PBEsol run on beta-TiCl3 (P63/mcm, #193), v_Ti^0, supercell size: 24 atoms (remark: doubtful: the average over energy may be far from the value at the Fermi level itself, and can even change the other way) finished: electronic DOS in a window of about ±0.4 eV centered on the Fermi energy = 0.103 states/eV per atom
rev-vdW-DF2 run on Ge2SbGaTe5 (P3m1, #156), Bi_Sb, substituted fraction x = 1/4 finished: electronic DOS in a window of about ±0.4 eV centered on the Fermi energy = 0.337 states/eV per atom